Calculations on the (100) surface of Sc₂SnS₄ (scandium tin sulfide) [Pnma, orthorhombic] with r2SCAN yield a valence band maximum below the vacuum level of 5.4 eV.